Compound; Theory; Computed reach of filled surface states into the gap [eV]
sanbornite (BaSi2O5); a search for surface states (r2SCAN); 0.18